Calculated properties

When ClF3 on the clean Ti-terminated TiN(111) surface (coverage 1.08 per nm², reacted: split into Cl (on Ti) and 3 × F (on Ti), 3 Cl-F bonds opened) is calculated with r2SCAN+rVV10 (remark: may include a change of the slab's magnetic state; the slab's magnetism is unchecked; the slab's magnetism is probably much exaggerated), the min. d(Cl–Ti), adsorbate Cl to surface Ti is 2.48 Å and the min. d(F–Ti), adsorbate F to surface Ti is 2.08 Å.